{"formula": "CuTaO2I2", "sg": "Cmcm, No. 63", "xc": "r2SCAN+rVV10", "net moment [μB/atom]": 0.0}